Calculated properties

SnZrHf2Se8 [P3m1] by optB88-vdW -> theoretical Eg 0.41 eV
elemental bismuth-I, +0.8% biaxial strain in the (11-20) plane by LDA -> theoretical Eg 0.00 eV; vs experiment: unstrained Bi (R-3m): smallest direct gap = 0.01 eV (semimetal, gap at L point, approximate)
TiZrSe2Te2 [P3m1] by OFR2 -> theoretical Eg 0.00 eV
ordered K0.5Li0.5O [P6_3/mmc] by HSE06 -> theoretical Eg 3.38 eV
MgBa2SbO6 [Fm-3m] by r2SCAN -> theoretical Eg 0.00 eV
C49 titanium disilicide, +4.5% uniaxial strain along [001] by HSE06 -> theoretical Eg 0.00 eV; vs experiment: unstrained TiSi2 (C49, Cmcm): band gap = 0 eV (metallic, no gap)
CaGa2S2Se2 [Cccm], on the lattice of SrGa2S2Se2 by PBEsol -> theoretical Eg 2.10 eV
kesterite-type copper zinc tin selenide, +3% shear strain between [110] and [001] by HISS -> theoretical Eg 1.37 eV; vs experiment: unstrained Cu2ZnSnSe4 (I-4): band gap = 1.0 eV (direct)
BiAg2Cs [Pmmn] by HSE06 -> theoretical Eg 0.00 eV
AgLiGeO3 [P2_12_12_1] by HSE06 -> theoretical Eg 2.53 eV
SrCa3O4 [Pm-3m], +2% biaxial strain in the (001) plane by HSE06 -> theoretical Eg 4.87 eV
zinc-blende Si0.5Ge0.5 [F-43m], -1.2% biaxial strain in the (110) plane by LDA -> theoretical Eg 0.32 eV; vs experiment: Si0.5Ge0.5 (alloy, amorphous): optical gap = 1.45 eV (film, hydrogenated a-Si,Ge:H, about 50 at.% Ge, glow discharge, Tauc plot)
Mg2Zn3S2Se3 [R3m] by HISS -> theoretical Eg 3.25 eV
KIn4 [I4/mmm] by HSEsol -> theoretical Eg 0.00 eV
NbSnS4 [P2/m] by HSE06+D3(BJ) -> theoretical Eg 0.00 eV
GaZnAsS [R3m] by HSE06 -> theoretical Eg 1.94 eV
BiScCsH [P3m1] by SCAN0 -> theoretical Eg 3.24 eV
CdPtAgAu5 [Immm] by r²SCAN+rVV10 -> theoretical Eg 0.00 eV
Cd5ZnSSe5 [R3], +1% biaxial strain in the (0001) plane by HSE06 -> theoretical Eg 1.74 eV
Ni6CuNb [Cmmm] by MN15-L -> theoretical Eg 0.00 eV
Ti2RuCu [Fm-3m] by vdW-DF2 -> theoretical Eg 0.00 eV
Zr4P2Se3S [Pm] by r2SCAN -> theoretical Eg 0.00 eV
NaAuCdS2 [P3m1] by HSE06 -> theoretical Eg 0.00 eV
Y2La2O4TeSe [Amm2], +2% biaxial strain in the (001) plane by LDA -> theoretical Eg 1.91 eV
orthorhombic strontium zirconium oxide [Pnma], +2.25% shear strain between [010] and [100] by r²SCAN+D3(BJ) -> theoretical Eg 4.28 eV
SnAlO3 [P-31m] by rev-vdW-DF2 -> theoretical Eg 2.05 eV
PtPdSi2 [Pmc2_1], on the lattice of CoPtSi2 by HSE06 -> theoretical Eg 0.00 eV
EuCuSF [P4/nmm] by r2SCAN -> theoretical Eg 0.37 eV
Bi2CdCaK2 [P-4m2] by HISS -> theoretical Eg 0.80 eV
InRhIrHf [I-4m2] by HSE06 -> theoretical Eg 0.00 eV
NbHf2VC4 [Cmmm], on the lattice of VTa2NbC4 by LDA -> theoretical Eg 0.00 eV
cubic RbBH4 [F-43m] by r2SCAN -> theoretical Eg 6.48 eV